Calculated properties

Calculations on Ga on Al's site next to interstitial Cu in alpha-Al2O3 (space group R-3c) (charge +3, spin 1, about C1 symmetry, nucleus: Cu with 6 O at 1.90 to 1.92 Å and 1 Al at 2.28 Å, part of the defect and with the most spin) with PBEsol on HSE06 geometries yield a net spin within the atom's Voronoi cell of 0.869 electrons.
Calculations on Cr on C's site in C (space group Fd-3m) (charge -1, spin 1/2, about D2d symmetry, nucleus: Cr with 12 C at 1.78 to 2.57 Å, part of the defect and with the most spin) with r²SCAN on HSE06 geometries yield a net spin within the atom's Voronoi cell of 0.946 electrons.
With r²SCAN on HSE06 geometries, we obtain for vanadium (V, which isn't a vacancy) on Si's site next to a vacancy of C in 4H-SiC (space group P63mc) (4H polytype, charge 0, spin 1/2, on the hexagonal site of C and the hexagonal site of Si, about Cs symmetry, nucleus: Si with 4 C at 1.87 to 1.89 Å, 5.17 Å from the atom with the most spin, mean of 2 alike) a net spin within the atom's Voronoi cell of -0.007 electrons.
With DD-PBE0 on HSE06 geometries, we obtain for a Zr–C defect pair ($\mathrm{Zr_{Hf}}$–$\mathrm{C_{O}}$) in HfO$_{2}$ (space group Pca2$_{1}$) (charge -1, spin 1/2, on the O site with 4 Hf at a mean 2.18 Å, about C1 symmetry, nucleus: Hf with 6 O at 2.08 to 2.31 Å and 1 C at 2.22 Å, 2.22 Å from the atom with the most spin) (remark: this charge is never the stable one; the electron may be partly the host's own) a net spin within the atom's Voronoi cell of 0.041 electrons.
Calculations on a Ge–Fe defect pair ($\mathrm{Ge_{Ga}}$–$\mathrm{Fe_{Ga}}$) in monoclinic Ga$_{2}$O$_{3}$ (charge +1, spin 5/2, on the Ga site with 4 O at a mean 1.84 Å and the Ga site with 6 O at a mean 2.00 Å, about C1 symmetry, nucleus: Ge with 4 O at 1.75 to 1.77 Å, part of the defect, 3.51 Å from the atom with the most spin) with DD-PBE0 on HSE06 geometries yield a net spin within the atom's Voronoi cell of 0.002 electrons.
Calculations on As on Ga's site next to a vacancy of Ga in zinc-blende GaAs (space group F-43m) (charge 0, spin 1/2, about C1 symmetry, nucleus: Ga with 4 As at 2.43 to 2.52 Å, 2.43 Å from the atom with the most spin) with r²SCAN on HSE06 geometries (remark: probably depends on the cell's size) yield a net spin within the atom's Voronoi cell of 0.014 electrons.
Calculations on a Se–Ge defect pair ($\mathrm{Se_{Si}}$–$\mathrm{Ge_{Si}}$) in Si (charge +1, spin 1/2, about C3v symmetry, nucleus: Si with 4 Si at 2.35 to 2.36 Å, 5.78 Å from the atom with the most spin, mean of 3 alike) with PBEsol on HSE06 geometries (remark: probably depends on the cell's size) yield a net spin within the atom's Voronoi cell of 0.007 electrons.
With DD-PBE0 on HSE06 geometries, we obtain for a vacancy–Zr defect pair ($\mathrm{V_{O}}$–$\mathrm{Zr_{La}}$) in A-La$_{2}$O$_{3}$ (charge 0, spin 1/2, on the O site with 4 La at a mean 2.39 Å, about Cs symmetry, nucleus: La with 7 O at 2.36 to 2.69 Å, 5.85 Å from the atom with the most spin) (remark: this charge is never the stable one) a net spin within the atom's Voronoi cell of 0.011 electrons.
Calculations on a Ga antisite on the P site in GaP (charge 0, spin 1, about C3v symmetry, nucleus: Ga with 4 P at 2.36 to 2.37 Å, 5.96 Å from the atom with the most spin, mean of 6 alike) with r²SCAN on HSE06 geometries (remark: the ground state is unsure) yield a net spin within the atom's Voronoi cell of 0.017 electrons.
With HSE06, we obtain for a Ga–F defect pair ($\mathrm{Ga_{Sn}}$–$\mathrm{F_{O}}$) in rutile SnO$_{2}$ (charge +1, spin 1/2, about Cs symmetry, nucleus: Sn with 6 O at 2.05 to 2.10 Å, 4.71 Å from the atom with the most spin, mean of 2 alike) a net spin within the atom's Voronoi cell of 0.000 electrons and a N$_{d}$↑ − N$_{d}$↓ in the atom's PAW sphere of 0.001 electrons.
Calculations on Zr-site Ru in monoclinic ZrO$_{2}$ (space group P2$_{1}$/c) (charge -1, spin 1/2, about C1 symmetry, nucleus: Zr with 7 O at 2.05 to 2.29 Å, 3.33 Å from the atom with the most spin) with DD-PBE0 on HSE06 geometries yield a net spin within the atom's Voronoi cell of 0.001 electrons.
Calculations on Ti-site Ni in rutile (TiO$_{2}$) (charge +1, spin 1/2, about C1 symmetry, nucleus: Ti with 6 O at 1.82 to 2.24 Å, 2.24 Å from the atom with the most spin) with PBEsol on HSE06 geometries (remark: this charge is never the stable one; the ground state is unsure) yield a net spin within the atom's Voronoi cell of -0.013 electrons.
With HSE06, we obtain for a C–Bi defect pair ($\mathrm{C_{Ge}}$–$\mathrm{Bi_{Ge}}$) in Ge (at the measured lattice, charge 0, spin 1/2, about C3v symmetry, nucleus: Ge with 4 Ge at 2.45 Å, 10.5 Å from the atom with the most spin, mean of 3 alike) a net spin within the atom's Voronoi cell of 0.008 electrons, an integrated s spin density inside the atomic PAW sphere of 0.002 electrons and a p-orbital spin population in the atom's PAW sphere of 0.002 electrons.
Calculations on Mg on In's site next to N on O's site in bixbyite In2O3 (space group Ia-3) (charge +1, spin 1/2, on the In site with 6 O at a mean 2.19 Å, about C1 symmetry, nucleus: In with 5 O at 2.12 to 2.24 Å and 1 N at 2.29 Å, 2.29 Å from the atom with the most spin) with DD-PBE0 on HSE06 geometries yield a net spin within the atom's Voronoi cell of -0.002 electrons.
Calculations on Hf-site Co in hafnon (HfSiO$_{4}$) (charge -3, spin 1, about C2v symmetry, nucleus: Co with 6 O at 2.15 to 2.28 Å, part of the defect and with the most spin) with PBEsol on HSE06 geometries yield a net spin within the atom's Voronoi cell of 1.988 electrons.
Calculations on a F–Al defect pair ($\mathrm{F_{O}}$–$\mathrm{Al_{Zr}}$) in HfZrO$_{4}$ (space group Pc) (polar orthorhombic phase, Hf and Zr in alternate (001) planes, charge +1, spin 1/2, on the O site with 2 Hf and 1 Zr at a mean 2.11 Å, about C1 symmetry, nucleus: F with 2 Hf at 2.11 to 2.26 Å and 1 Al at 2.29 Å, part of the defect, 2.92 Å from the atom with the most spin) with PBEsol on HSE06 geometries (remark: a lower, rearranged state exists) yield a net spin within the atom's Voronoi cell of -0.001 electrons.